Calculated properties

trisilylamine adsorbed on bare β-Si3N4(0001), coverage 0.67 per nm², intact / r2SCAN+rVV10 (remark: the surface is metastable, as it has a lower form; at best metastable, as a reacted form is lower in r2SCAN+rVV10) / surface deformation energy: 0.34 eV / molecular deformation energy on adsorption: 0.60 eV / interaction energy of adsorbate and substrate frozen in their adsorbed geometries: -3.61 eV / nonlocal dispersion contribution to the adsorption energy: -0.53 eV
InMe3 adsorbed on fluorinated wurtzite ZnO(0001), with 5.6 bridging F per nm², coverage 0.92 per nm², intact / r2SCAN+rVV10 (remark: the slab has an unscreened polarization field; at best metastable, as a reacted form is lower in r2SCAN+rVV10; a bond of the surface opens) / surface deformation energy: 2.01 eV / molecular deformation energy on adsorption: 2.04 eV / interaction energy of adsorbate and substrate frozen in their adsorbed geometries: -5.65 eV / nonlocal dispersion contribution to the adsorption energy: -0.47 eV
Ta(NMe2)5 adsorbed on hydroxylated β-Ga2O3(010), with 5.8 terminal OH and 5.8 bridging OH per nm², coverage 0.73 per nm², intact / r2SCAN+rVV10 / surface deformation energy: 0.11 eV / molecular deformation energy on adsorption: 0.42 eV / interaction energy of adsorbate and substrate frozen in their adsorbed geometries: -1.67 eV / nonlocal dispersion contribution to the adsorption energy: -0.88 eV